Computed values

When Ca3Cu6As3Sb2P (space group P31m) is calculated with MACE-MPA-0 (machine-learned potential) (remark: doubtful: the cell and its end members may not have kept one structure), the mixing energy relative to CaCu2AsSb and CaCu2AsP in the P3m1 structure is -1.35 meV/atom.